Formula; Space group; Case; Theory; Average O 1s screening shift [eV]
bismuth oxide; #164; element: O; r2SCAN meta-GGA; 0.40